We ran DFT-r2SCAN on orthorhombic Co$_{2}$RhZr$_{6}$ (Immm) and found that its resistivity times mean free path along worst axis is 34.1 ×10⁻¹⁶ Ω m².